DFT results

Compound & Method & Mass density [g/cc] & ΔE vs. competing phases [meV per atom] & Cohesive energy of the solid [eV/atom] & DOS at the Fermi level [per eV per atom] \\
\hline
Zr₂BS MAX phase & r²SCAN & 5.65 & -50 & 6.51 & 0.40 \\